Simulation summary

Ni(CH3CH(CH3)NCHCHNC(CH3)CH3)(iPr-dad) adsorbed on Ni(111), iPr-dad: 1,4-diisopropyl-1,4-diazabutadiene / rev-vdW-DF2 (remark: close to its periodic image, so may depend on the cell's size) / maximum Ni–N bond distance in the adsorbate: 1.91 angstrom
I-adsorbed Si(111) (θ = 10.4 I/nm², clean starting surface: 2×2 with adatoms and rest atoms), reaction I(g) → I(surface), 1.53 nm² slab cell / r²SCAN+rVV10 (remark: this method missed its lab check on metals; a rebuilt layer, which a real surface needn't reach) / integral reaction energy at this coverage, averaged from zero coverage: -2.33 eV